DFT results

Task: estimate the PBEsol ΔSCF on r2SCAN+rVV10 geometries result for a C atom (in C5H9N2, which has no bond to the surface; bonded to 3 H and N; one of 2 alike) of reacted 1,3-dimethylimidazol-2-ylidene (turned into C5H9N2 (with H from the slab, with no bond to the surface)) on Ru(0001) surface with a monolayer of hydrogen adsorbed at fcc hollow sites (coverage 0.99 per nm²) (remark: not checked against measurements; other products may be lower; the hole is probably overscreened in this small cell; a charge-transfer final state, so the main line may lie higher).
Answer: core-level C 1s binding-energy shift (relative to C bonded to 3 H and N in gaseous IMe, after adding the adsorbate-free surface's work function) 0.52 eV

Task: estimate the r2SCAN+rVV10 result for the band of the C-H stretch of CH3 bonded to N (the 3rd highest in wavenumber of 3 such; one mode per cell) at the reacting site after the step SiMe3(NMe2) → SiMe3* + NMe2* on bare monoclinic HfO2(-111) (1.3 nm² cell) (remark: the product may have lower forms).
Answer: mean bond length ⟨r⟩ of the stretching bonds 1.119 Å and bond-projected interatomic force constant in Cartesian coordinates 23.7 eV/Å²

Q: What does transition-state theory on rev-vdW-DF2 on r2SCAN+rVV10 geometries give for one triplet O2 molecule in a-SiO2 (normal density, bond-switching model) (remark: the same calculation in r2SCAN+rVV10 missed its lab check on average over such films; the glass is a bond-switching model; the search can miss sites where the gas takes an electron or reacts; uncertain by an order of magnitude or more; this model of silica is too open, and so too permeable)?
A: The base-10 logarithm of the dilute-gas permeability P in mol/(m s Pa) at 25 °C, median across 5 cells is -26.0, the base-10 logarithm of the dilute-gas permeability P in mol/(m s Pa) at 200 °C, median across 5 cells is -22.1, the base-10 logarithm of the dilute-gas permeability P in mol/(m s Pa) at 400 °C, median across 5 cells is -20.0 and the base-10 logarithm of the dilute-gas permeability P in mol/(m s Pa) at 900 °C, median across 5 cells is -17.8.

Task: estimate the r2SCAN+rVV10 result for HfO2 + 6.25 at.% In + 6.25 at.% Ta (cation basis), orthorhombic Pbca, antipolar (stress-free, one quasi-random Hf28In2Ta2O64 cell).
Answer: effective coordination number of indium 6.8, d_mean(In), bond length 2.202 Å, effective coordination number of hafnium 6.8, d_mean(Hf), bond length 2.133 Å, effective coordination number of tantalum 6.8 and d_mean(Ta), bond length 2.051 Å

Q: What does ωB97M-V//ωB97X-D3(BJ) give for the polar dissociation of an isolated TiHCl3 molecule to TiCl3⁺ and H⁻ by electron impact (remark: not checked against measurements)?
A: The thermodynamic threshold (T = 0 K) is 10.43 eV.

Task: estimate the ωB97X-D3(BJ) result for gaseous WO(NH2) (name: amidooxotungsten).
Answer: W-O internuclear distance 1.696 Å, W-N internuclear distance 1.969 Å and angle subtended at W by N and O 134 °

Task: estimate the transition-state theory on optB88-vdW//r2SCAN+rVV10 result for acetylacetone (enol) adsorbed on Si(100)-(2×1):H with one H per dimer atom (1.18 nm² cell, gas at 10 Pa) (remark: not checked against measurements).
Answer: log₁₀ of the equilibrium fractional surface coverage of the undissociated molecule at 250 °C, reactions excluded -8.7

Task: estimate the transition-state theory on rev-vdW-DF2//r2SCAN+rVV10 result for the reaction [CH2S]H* + RuO4 → [CH2S]ORuO2(OH)* at a full inhibitor layer of methanethiol (bound by MeSH → CH3S* + ½ H2; 6.1 per nm²) on clean Cu(111) (1.48 nm² cell, gas at 10 Pa) (remark: not checked against measurements; the adsorbed precursor is ionized, so this holds only at about one per cell; with estimated vibrations).
Answer: log10 of the net turnover frequency in s⁻¹ at 150 °C, neglecting competing reactions -3.2, log10 of the net turnover frequency in s⁻¹ at 250 °C, neglecting competing reactions -2.6 and log10 of the net turnover frequency in s⁻¹ at 350 °C, neglecting competing reactions -3.1

Q: What does transition-state theory on HSE06-D3(BJ)//r2SCAN+rVV10 give for MoO2Cl2 adsorbed on a full inhibitor layer of benzotriazole (bound by benzotriazole + OH* → C6H4N3* + H2O; 3.6 per nm²), less one molecule per cell, on amorphous Al2O3 with 7.2×10¹⁴ OH/cm² (1.11 nm² cell) (remark: not checked against measurements; one patch of a glass that a learned potential made; the slab has a lower form; with estimated vibrations)?
A: The Arrhenius activation energy for molecular desorption (400 °C) is 1.33 eV, the log10(k_des/s⁻¹) for molecular desorption at 250 °C is 5.5, the log10(k_des/s⁻¹) for molecular desorption at 400 °C is 8.4 and the log10(k_des/s⁻¹) for molecular desorption at 550 °C is 10.2.

Q: What does scalar-relativistic ωB97M-V give for an isolated system of one neutral arsenic atom and one neutral silver atom (lowest electronic state found, relative to the separate atoms) (remark: not checked against measurements; the basis may hold a barely bound electron too tightly)?
A: The interatomic potential at 0.35 Å is 6383.3 eV.

Q: What does transition-state theory on rev-vdW-DF2//r2SCAN+rVV10 give for the ligand transfer F* + SiCl4 → Cl* + SiFCl3, which hands Cl to a top In atom (originally bonded to 6 F) on InF3(01-12) (1.17 nm² cell) (remark: r2SCAN+rVV10 missed its lab check on barriers)?
A: The log10 of the rate per vacant site in s⁻¹ for barrier crossing from the gas phase, 1 Torr and 150 °C is 0.4, the log10 of the rate per vacant site in s⁻¹ for barrier crossing from the gas phase, 1 Torr and 250 °C is 0.6, the log10 of the rate per vacant site in s⁻¹ for barrier crossing from the gas phase, 1 Torr and 350 °C is 0.7, the log10 of the unimolecular rate constant in s⁻¹ at 150 °C, adsorbed state to transition state is 8.1, the log10 of the unimolecular rate constant in s⁻¹ at 250 °C, adsorbed state to transition state is 8.9 and the log10 of the unimolecular rate constant in s⁻¹ at 350 °C, adsorbed state to transition state is 9.4.

Q: What does PBE0-D3(BJ) on r2SCAN+rVV10 geometries give for the reaction Si-N + H2O → Si-OH + H-N of one molecule with one Si-N bond in amorphous SiOCN (hydrogen content 11 at.%, cell composition Si40O40N18C10H14) (mean over 3 typical bonds) (remark: barely checked against measurements; the glass is a bond-switching model; probably about 0.2 eV too low, to judge by coupled cluster on molecules; at some sites the attacked bond doesn't fully break; at some sites a higher saddle may lie on the way)?
A: The E_act with respect to the molecule's most favorable state next to the bond is 1.97 eV.